DFT results

Task: estimate the transition-state theory on HSE06-D3(BJ)//r2SCAN+rVV10 result for the reaction pyrrole → NC4H4* + H* (by N-H scission, opening one of the surface's Si-O bonds) on a-SiO₂ slab with 4.1 surface OH per nm² (1.45 nm² surface unit cell, gas-phase pressure of 10 Pa) (remark: r2SCAN+rVV10 missed its lab check on sticking probabilities; one patch of a glass that a learned potential made; the adsorbed and transition states count from slightly different forms of the surface; the product can fall back, so it assumes a further step that takes 1 s; the slab has a lower form; with estimated vibrations).
Answer: log10 of the site-normalised net rate (s⁻¹) at 150 °C, parallel reactions not considered -15.5, log10 of the site-normalised net rate (s⁻¹) at 250 °C, parallel reactions not considered -13.4, log10 of the site-normalised net rate (s⁻¹) at 350 °C, parallel reactions not considered -13.4 and log10 of the site-normalised net rate (s⁻¹) at 450 °C, parallel reactions not considered -13.4